compound  space group  system  method  remark  result
outward O diffusion at Ru(10-10)  -  1.4 O atoms/nm², from its most stable site 2.15 to 4.3 Å deep to that up to 2.15 Å deep  RPBE on rescaled rev-vdW-DF2 geometries  not checked against measurements; not the effective barrier, as the route passes a lower minimum that would trap the atom  saddle-point energy relative to the initial site, ZPE not included 1.41 eV
gaseous AlMe(OEt)  -  name: ethoxo(methyl)aluminium  G0W0@ωB97X-D3(BJ)//ωB97X-D3(BJ)  not checked against measurements  E_B of occupied level 1 (numbered from the HOMO, degenerate levels grouped) 7.6 eV; E_B of occupied level 2 (numbered from the HOMO, degenerate levels grouped) 10.6 eV; E_B of occupied level 3 (numbered from the HOMO, degenerate levels grouped) 11.0 eV; E_B of occupied level 4 (numbered from the HOMO, degenerate levels grouped) 11.2 eV; E_B of occupied level 5 (numbered from the HOMO, degenerate levels grouped) 11.9 eV; E_B of occupied level 6 (numbered from the HOMO, degenerate levels grouped) 13.3 eV
SiHI* → SiI* + H* on the Mo/Si-terminated (110) surface of tetragonal MoSi2  -  -  rev-vdW-DF2  this method missed its lab check; only an estimate, as no saddle converged; further bonds break past the saddle; the top lies below the separated reactants or products  forward activation barrier from the adsorbed reactant -0.01 eV
complex of one oxygen vacancy and 2 hydrogen atoms near the interface of Al2O3 on Al0.25Ga0.75N(0001)  -  0.8 Å into the amorphous Al2O3 from interface 1, the Ga face, (0001), of Al0.25Ga0.75N against Al2O3  TASK  one site in one model; the passivant doesn't stay bonded at the defect; includes a wider rearrangement of the stack; its depth differs with its charge; the same calculation in HSE06 missed its lab check  Fermi level position above the Al0.25Ga0.75N VBM where the stable charge state changes between +4 and +2 1.05 eV
low-cristobalite SiO2(101) (single-silanol coverage: 4.9 nm⁻²)  -  band of the O-H stretch of weakly hydrogen-bonded OH bonded to Si (the higher in wavenumber of 2 such; 2 modes per cell) at the reacting site before the step O-H* + GaMe3 → O-GaMe2* + CH4, 1.6 nm² cell  r2SCAN+rVV10  not checked against measurements  out-of-plane IR intensity per cell 8.9 km/mol
bare Mo(110)  -  band of the rock of CH3 bonded to Si (mixed with the rock of CH3 bonded to Mo and Si; the lower in wavenumber of 2 such; one mode per cell) at the reacting site after the step SiHMe3 → SiMe3* + H*, 1.1 nm² cell  DFT (PBEsol)  such values missed their lab check in r2SCAN+rVV10; the product may have lower forms  ν̃_harm 701 cm⁻¹
Al(CH3)Cp adsorbed on Al/Cu-terminated η2-CuAl(001) (axes b < c < a)  -  -  rev-vdW-DF2  -  minimum adsorbate–surface Al–Cu distance 2.38 angstrom; d_min(Al_ads-Al_surf) 2.78 angstrom; minimum adsorbate–surface C–Al distance 2.03 angstrom; longest intra-adsorbate Al-C bond length 2.46 angstrom; longest C-C bond length in the adsorbate 1.56 angstrom
HfO2(001) (monoclinic, clean surface)  -  surface Hf atom (bonded to 4 O, and to 2 F of the adsorbate; 0.8 Å below the adsorbate-free surface's top heavy atom) beside reacted BF3 (split into BF2 (on Hf and O) and F (on Hf)), coverage 0.95 per nm²  r2SCAN ΔSCF on r2SCAN+rVV10 geometries  its lab check passed, but had no case like this; the surface is metastable, as it has a lower form; its calibration, in a metal, may not carry over; other products may be lower; less sure for a transition metal in a compound  binding energy E_b of the hafnium 4f7/2 level with respect to the vacuum level of the surface without adsorbates (calibrated to one measured line) 22.39 eV
amorphous In-Ga-Zn-O (In:Ga:Zn = 2:2:1)  -  O atom (neighbours Ga at 1.85 Å (which has 4 O), Ga at 1.87 Å (4 O), In at 2.05 Å (5 O)), defect-free, quenched sample 8, 1 eV broadening, energy scale calibrated to ZnO's measured peak  r2SCAN with half a core hole  not checked against measurements; a learned potential made the glass  oxygen K-edge photoabsorption cross section at peak 1 of 3 0.74 Mb; cross section at the 2nd of 3 maxima in the O K-edge NEXAFS 1.34 Mb; photoabsorption cross-section σ at the 3rd of 3 O K-edge peaks 0.53 Mb
nickel disilicide (NiSi2)  Fm-3m, No. 225  vacancy-assisted Sn migration, on Si's site, paired with a vacancy of Si, rich limits set by the pure elements or spontaneous vacancies, ignoring other compounds  optB86b-vdW on r2SCAN geometries  the same calculation in r2SCAN missed its lab check; an upper bound; diffusion in real samples may be far faster  activation energy for diffusion including vacancy formation in the nickel-rich limit 0.90 eV; activation energy for diffusion including vacancy formation in the silicon-rich limit 1.39 eV
gas-phase abstraction from Si(OCH3)4 by atomic bromine to form Si(OCH2)(OCH3)3 and HBr  -  -  ωB97M-V//ωB97X-D3(BJ)  -  H(products) − H(reactants) at 298 K 45.9 kJ/mol; reaction Gibbs energy Δ_rG at 100 °C and 1 bar 31.0 kJ/mol; reaction Gibbs energy Δ_rG at 200 °C and 1 bar 26.4 kJ/mol; reaction Gibbs energy Δ_rG at 300 °C and 1 bar 21.5 kJ/mol; reaction Gibbs energy Δ_rG at 400 °C and 1 bar 16.6 kJ/mol
a-In-Zn-O (cation ratio In:Zn = 2:1)  -  In atom (bonded to 5 O and 1 H; to 5 O without the defect; 2.31 Å from the defect) at an O vacancy holding two H (charge 0; as two H on metals; the missing O was bonded to 4 In; nearest metals In at 1.9 Å, In at 2.1 Å, In at 2.4 Å, In at 2.6 Å and In at 3.4 Å)  HSE06 on r2SCAN geometries  such values missed their lab check, which had only other elements; a learned potential made the glass; the sign means little, as η is near 1  ¹¹⁵In quadrupolar coupling constant C_Q 120 MHz
bare (010) surface of NiSi (space group Pnma, b < a and b < c)  -  Cl atom (bonded to Si of the surface) of reacted WCl5 (split into Cl4W (on Ni and Si) and Cl (on Si)), coverage 0.89 per nm²  r2SCAN ΔSCF on r2SCAN+rVV10 geometries  its lab check passed, but had no case like this; the thin slab distorts; the surface is metastable, as it has a lower form; other products may be lower  BE(Cl 2p3/2) relative to the Fermi edge with single-line experimental calibration 198.53 eV
a shorted capacitor of polar (Pca21) Hf0.5Zr0.5O2 (001) between Ti-ended TiN(111) electrodes  -  8 cation planes thick, ordered alloy, rock-salt TiN strained to fit the film, single domain, polarization counted from cubic fluorite, with Al in place of all the outermost cations and 1/2 O removed for each outermost cation at its top interface  RPBE on r2SCAN+rVV10 geometries  not checked against measurements; an interface reacted; such voltages were far off in lab checks, mostly with the wrong sign  built-in bias from the top-minus-bottom electron barrier difference at zero electric displacement 0.50 V
a-Ga-Zn-O (cation ratio Ga:Zn = 2:1)  -  O atom (bonded to 3 Ga; 3.89 Å from the defect) at interstitial H (charge +1; as a hydroxyl; nearest metals Zn at 2.3 Å, Ga at 2.4 Å, Zn at 2.8 Å, Ga at 3.0 Å and Ga at 3.1 Å)  DFT (r2SCAN)  such values missed their lab check; a learned potential made the glass  C_Q(¹⁷O) 6.62 MHz; EFG asymmetry parameter η 0.30
amorphous In-Ga-Zn-O (In:Ga:Zn = 1:2:1)  -  O atom (bonded to 2 In and 1 Zn; 3.02 Å from the defect) at an O vacancy holding one H (charge +1; as H on metal; the missing O was bonded to 1 In and 2 Ga; nearest metals Ga at 1.9 Å, In at 2.1 Å, Ga at 2.4 Å, Zn at 2.8 Å and In at 3.6 Å)  DFT (r2SCAN)  such values missed their lab check; a learned potential made the glass  C_Q(¹⁷O) 6.01 MHz; EFG asymmetry parameter η 0.69
amorphous InGaZnO4 surface with 6.9 OH groups per nm²  -  band of the Ga-O stretch of OH bonded to Ga (the lower in wavenumber of 2 such; one mode per cell) at the reacting site before the step O-H* + O-AlMe2* → (O)2AlMe* + CH4 (earlier: AlMe3 monomer binds at O-H and loses Me as CH4), 1.2 nm² cell  DFT (PBEsol)  one small patch, and a learned potential made the glass  mean bond distance of the stretching bonds 1.830 angstrom
bare Ir(111)  -  reaction SiMe3(NMe2) → SiMe3* + NMe2* (dissociative adsorption), 1.02 nm² cell  RPBE//r2SCAN+rVV10  r2SCAN+rVV10 missed its lab check on barriers; a structure isn't fully relaxed  transition-state energy relative to the adsorbed state 1.32 eV; relative energy of the transition state (zero = separated reactants) 2.00 eV; barrier for the back reaction out of an intermediate 1.60 eV; maximum uphill energy along the reaction pathway, from any state to any later one 2.00 eV
(0001) face of beta-Si3N4 carrying 6.0 NH2 sites and 6.0 NH sites per nm²  -  band of the umbrella of CH3 bonded to N (one mode per cell) at the reacting site after the step N-Hf(NH2)(NEtMe)2* + NH3 → N-Hf(NH2)2(NEtMe)* + HNEtMe (earlier: Hf(NEtMe)4 binds at N-H and loses NEtMe as HNEtMe, then NH3 replaces the grafted group's NEtMe with NH2, releasing HNEtMe), 1.5 nm² cell  r2SCAN+rVV10  such values missed their lab check in r2SCAN+rVV10; the product may have lower forms  ν̃_harm 1435 cm⁻¹
the reaction SiHCl3* → SiCl3* + H* on Co/Si-terminated CoSi(100) precovered with 1.3 iPr-amd per nm²  -  1.56 nm² cell, iPr-amd: N,N'-diisopropylacetamidinate  r2SCAN+rVV10//rev-vdW-DF2  the same calculation in rev-vdW-DF2 missed its lab check on clean surfaces' barriers; the slab's lower magnetic state isn't used; it binds differently on the clean surface; the clean surface's cell may differ in width; the clean surface's value is doubtful  E_TS(covered) − E_TS(clean), both relative to the gas phase 1.22 eV
reaction Si3H8* + F* → SiH3SiH2SiH2* + HF* on Si-terminated MnP-type RhSi(011) (axes b < a < c) precovered with 10.1 F per nm²  -  1.58 nm² cell  optB88-vdW//rev-vdW-DF2  the same calculation in rev-vdW-DF2 missed its lab check on clean surfaces' barriers; the layer has a lower arrangement that the search missed; the surface itself rearranges; the layer rearranges into a lower form than its reference; may include a further rebuilding of the surface; only an estimate, as no saddle converged; it binds differently on the clean surface; the clean surface's value is doubtful  E_TS(covered) − E_TS(clean), both relative to the gas phase 1.40 eV
a Si dangling bond (backed by two Si and one O) near the interface of HfSiO4 on Si(001)  -  0.6 Å into the Si from interface 2, the lower (001) face of Si against HfSiO4, total charge 0, reaction: Si• + H2 → Si-H + H  DFT (r2SCAN)  one path at one site in one model; the same calculation in HSE06 missed its lab check  ΔE_rxn (separated reactants → separated products) 1.16 eV
3C-silicon carbide  -  Re on the C site, charge +1, 2 unpaired electrons, Re relaxed off the site, no free-carrier scattering  PBEsol (partly with r2SCAN force constants) + T-matrix and Boltzmann transport  the same calculation in r2SCAN missed its lab check on dopants that give free carriers; the defect's scattering is probably a little low; leaves out scattering by the defect's spin or reorientation; rough, as it's largely extrapolated to long waves; from a small supercell, whose images affect the defect strongly  κ_ph (T = 300 K, n_def = 1 × 10²¹ cm⁻³) 33.4 W/mK
Ge(110), with one H on each top Ge atom, after adsorbing 4.4 O per nm²  -  1.36 nm² cell  r2SCAN+rVV10  -  Bader charge averaged over added O bonded to 1 Ge and 1 H -1.25 e; O–Ge bond length averaged over added O with 1 Ge and 1 H neighbours 1.805 angstrom; mean O-H bond length for added O bonded to 1 Ge and 1 H 0.989 angstrom